First-principles data

At the r²SCAN level, a (100) slab of Fe2Ir [C2/m, monoclinic] (16.7 Å film) shows a work function of 4.4 eV.
At the r²SCAN level, the (11-20) surface of IrSb [P63/mmc] (12.0 Å film) shows a nearest-neighbor distance averaged over all atoms of 2.633 Å, a geometric slab thickness excluding atomic radii of 10.36 Å and a closest atom–atom distance of 2.547 Å.
At the rVV10 level, MnSnSe4 [C2/m, monoclinic] shows a lowest optical phonon frequency at Γ (imaginary shown as negative) of 66.12 1/cm.
At the GGA-PBEsol level, the point defect Sn_Ga (site 2 of 5) in InGa5N5As [Cm, monoclinic] (1 in 15) shows a substitution energy E_sub of 1.7 eV.